- IrIn<sub>2</sub>(010) surface (Fddd), t<sub>film</sub> = 5.0 Å: DFT-PBE density of electronic states g(E) within roughly 0.2 eV on either side of the Fermi level 0.536 states/eV per atom
- MnPtSb (P42/mmc): DFT (LDA) (remark: doubtful: it includes the strain energy of another functional's geometry) formation energy per atom 0.04 eV/atom
- PtPdSi<sub>2</sub>(100) surface (Pmn2<sub>1</sub>), t<sub>film</sub> = 3.6 Å: DFT-PBE work function Φ 4.87 eV
- B<sub>6</sub>P<sub>5</sub>N (P31m): DFT-PBE volume per atom 10.8 Å³ per atom
- MgZn<sub>5</sub>O<sub>6</sub> (P31m), Cl substituting for O (Cl<sub>O</sub>) (site 2 of 3), 1 in every 18 substituted: DFT-PBEsol cell length a 5.665 Å, c-axis lattice parameter 5.294 Å, average distance from the dopant site to its 4 nearest neighbors 2.396 Å, volumetric strain based on volume per atom 3.927 %
- B19′ NiTi, neutral B interstitial (B<sub>i</sub>), 24-atom supercell at -1.5% equibiaxial strain parallel to (010), Ti-rich growth conditions: PET-OMat-S (machine-learned potential) formation enthalpy -0.10 eV
- ordered MgIn<sub>2</sub>Sb<sub>0.5</sub>As<sub>0.5</sub> (Cc): DFT-PBE theoretical band-gap energy 0.00 eV
- ordered Ba<sub>0.5</sub>Sr<sub>1.5</sub>ZrO<sub>4</sub> (Amm2): SevenNet-0 (machine-learned potential) formation energy per atom -3.08 eV/atom
- ordered Hf<sub>0.5</sub>Zr<sub>0.5</sub>Se<sub>2</sub> (C2/m), free-standing 2D crystal, 1 layer thick: PET-OMAD-S+D3(BJ) (machine-learned potential) cleavage energy E<sub>cl</sub> 0.73 J m⁻²
- ZrSSe (P3m1), free-standing 2D crystal, 4-layer: LAK theoretical band-gap energy 0.94 eV [experimental value: ZrSSe (P-3m1): band gap 1.46 eV (single crystal, n-type, approximate)]
- Mg<sub>2</sub>SnS<sub>3</sub>(10-10) surface (P-3m1), t<sub>film</sub> = 6.6 Å: DFT-r2SCAN γ<sub>surf</sub> 0.48 J m⁻²
- FeVS<sub>2</sub>Te<sub>2</sub> (Cm), free-standing 2D crystal, 1 layer thick: PBE+D3(BJ) net magnetic moment μ 0.11 μ_B/atom
- CoAuPb4 (I422): DFT (LDA) density of electronic states g(E) within roughly 0.2 eV on either side of the Fermi level 0.774 states/eV per atom
- zinc-blende Si<sub>0.5</sub>Ge<sub>0.5</sub>: HSEsol theoretical band-gap energy 1.08 eV [experimental value: Si0.5Ge0.5 (alloy, amorphous): optical gap 1.45 eV (film, hydrogenated a-Si,Ge:H, about 50 at.% Ge, glow discharge, Tauc plot)]
- CuAu-ordered GaSb<sub>0.5</sub>As<sub>0.5</sub> (P-4m2): PET-OMat-S (machine-learned potential) volume per atom 26.9 Å³ per atom
- beta-Ge<sub>3</sub>N<sub>4</sub>(0001) surface (P6<sub>3</sub>/m), t<sub>film</sub> = 4.6 Å: DFT (LDA) CBM depth below vacuum 5.94 eV